Au$_{3}$Ag$_{2}$Sn (C2/m, #12), ε$_{biax}$ = +1.2% in the (001) plane
functional: DFT-LDA
cell volume per atom: 17.8 Å³/atom

Mo$_{6}$IrAu (Pm$\bar{3}$, #200)
functional: rev-vdW-DF2
density of states N(E) averaged over approximately E$_{F}$ ± 0.2 eV: 1.071 states/eV per atom